AM05 predicts that HfTiV2O8 (space group C222) has a total magnetic moment per atom of 0.16 Bohr magnetons per atom.